Simulation summary

Task: estimate the DFT (r2SCAN) result for substitutional cadmium on the calcium site in fluorite CaF2.
Answer: Cd–F nearest-neighbour bond length for charge -2 2.76 Å and Cd off-site displacement, q = -2 0.06 Å